{"formula": "wurtzite aluminium nitride", "case": "vacancy–B complex (V(N)–B(Al)), charge +2, spin 1/2, about Cs symmetry, nucleus: N with 4 Al at 1.84 to 1.91 Å, 1.84 Å from the atom with the most spin, mean of 2 alike", "xc": "HSE06 hybrid DFT", "nitrogen-14 hyperfine interaction tensor eigenvalue closest to zero [MHz]": 4.96, "¹⁴N A-tensor eigenvalue of intermediate magnitude [MHz]": 5.00, "largest-magnitude principal value of the ¹⁴N hyperfine tensor [MHz]": 9.80, "core-polarization correction to the ¹⁴N Fermi-contact hyperfine coupling [MHz]": -1.39}